DFT results

[ωB97X-D3(BJ)] gaseous SbF5⁺, doublet, cation of: antimony pentafluoride: Hirshfeld charge on the Sb atom = 1.19 e, least positive Hirshfeld charge on one F atom = -0.09 e, most positive Hirshfeld charge on one F atom = 0.16 e, Hirshfeld spin population on the Sb atom = 0.01, lowest Hirshfeld spin population on one F atom = 0.00, highest Hirshfeld spin population on one F atom = 0.99